First-principles data

formula & functional & remark & bond dissociation energy (BDE) at 0 K [eV] \\
\hline
gas-phase dissociation Ti(NEt2)2 → Ti(NEt2) + NEt2 & r2SCAN-D4//ωB97X-D3(BJ) & not checked against measurements; a ground state's spin is unsure & 3.42 \\